First-principles data

| Crystal | Case | Functional | Remark | Electric quadrupole coupling constant C_Q of the O-17 nucleus [MHz] | Electric field gradient asymmetry parameter |
|---|---|---|---|---|---|
| reduced-density amorphous InGaZnO$_{4}$ (ρ = 5.53 g cm⁻³) | O atom (bonded to 2 Ga and 1 Zn; 3.64 Å from the defect) at interstitial H (charge -1; as H on metal; nearest metals Zn at 1.6 Å, Zn at 1.7 Å, In at 2.3 Å, Ga at 3.3 Å and Zn at 3.5 Å) | DFT (r2SCAN) | such values missed their lab check; a learned potential made the glass; usually not the lowest form at this charge | 5.54 | 0.26 |